DFT results

CaAl4 in I4/mmm was studied in PBEsol+D4, where its volume per atom equals 20.3 Å3/atom.
W on a lattice site ($\mathrm{W_{Ge}}$) (site 2 of 2) in 4H-Ge (1 in 32) was studied in DFT-r2SCAN, where its lattice constant a equals 4.013 Å, its lattice constant c equals 13.18 Å, its ⟨d⟩ from the doped site to its 4 NNs equals 2.485 Å and its volumetric strain based on volume per atom equals 0.794 %.
Within DFT-PBEsol, AgAl$_7$ in R$\bar{3}$m is found to have a lowest zone-center optical phonon frequency (negative if imaginary) of 48.95 cm⁻¹.
A neutral Ti-on-Te antisite ($\mathrm{Ti_{Te}}$) (site 2 of 4) in Hf$_3$Se$_4$Te$_4$Ti in P3m1 (36-atom cell) was studied in r²SCAN+D3(BJ), where its average outward displacement of the defect's nearest neighbors equals 0.005 Å and its maximum change in position of a host atom equals 0.135 Å.
Ba$_2$NiRh in R3m was studied in PBEsol+DMFT, where its maximum long-time d-shell magnetic moment in the paramagnetic phase equals 0.194 μB, its maximum equal-time d-shell moment equals 1.011 μB and its ratio of the quasiparticle effective mass to the band mass equals 1.191.
Within OFR2, the (001) facet of Ga$_2$Ti in I4$_1$/amd (12.1 Å film) is found to have a N(E) within ~0.2 eV of E$_F$ of 0.414 states/eV per atom.
A neutral interstitial H atom ($\mathrm{H_{i}}$) in Mn$_3$Pt$_5$ in P2/m (32-atom cell, Mn-rich) was studied in DFT-PBEsol, where its formation energy E$_f$ equals 0.27 eV.
CdO$_7$Zn$_6$ in C2 was studied in PBEsol+D3(BJ) (remark: doubtful: it includes the strain energy of another functional's geometry), where its heat of formation equals -1.52 eV atom⁻¹.
Within DFT-r2SCAN, Mg substituting for Ga in InGa2As2Sb in I-4m2 (1 in 10) is found to have a lattice constant a of 4.220 Å, a lattice constant c of 18.07 Å, a ⟨d⟩ from the doped site to its 4 NNs of 2.675 Å and a volumetric strain based on volume per atom of 0.841 %.
The (010) facet of Ca$_2$GePd$_2$ in C2/c (11.2 Å film) was studied in MACE-MPA-0 (machine-learned potential), where its E$_{surf}$ equals 0.90 J/m^2.
Within DFT-HSE06, Al$_2$Rh$_3$W in P4/mmm is found to have a N(E) within ~0.2 eV of E$_F$ of 0.181 states/eV per atom.
Sb replacing Ge ($\mathrm{Sb_{Ge}}$) (site 3 of 5) in Ge$_{11}$Sn in P31m (1 in 66) was studied in r²SCAN+rVV10+SOC (remark: doubtful: it includes the strain energy of another functional's geometry), where its substitutional energy equals 0.64 eV.
Within DFT-HSE06, a neutral vacancy on the In sublattice ($\mathrm{V_{In}}$) in AgInSn in P2/m (24-atom cell, from the pure elements) (remark: doubtful: it includes the strain energy of another functional's geometry) is found to have a formation energy E$_f$ of 0.66 eV.
Within r²SCAN+D3(BJ), the (11-20) surface of Sc4SnBiN2 in P-6m2 (8.3 Å film) is found to have a N(E) within ~0.2 eV of E$_F$ of 0.636 states/eV per atom.
Within vdW-DF2, a neutral H vacancy in PbFCl-type CaHCl in P4/nmm (48-atom cell) is found to have a net spin magnetisation per cell of 1.001 μB and a maximum site-projected spin moment of 0.066 μB.
Within DFT-PBEsol, a neutral Sr vacancy (next to 3 Pd) in Sr8Pd5Au in I-4 (28-atom cell) is found to have a N(E) within ~0.4 eV of E$_F$ of 0.435 states/eV per atom.